First-principles data

formula  symmetry  system  method  me* [mₑ]
tin zirconium bromide SnZrBr6  C2/m  freestanding sheet, 1 layer thick  HISS+SOC  0.58
I4SeTl2  I4/mmm  -  HISS  0.46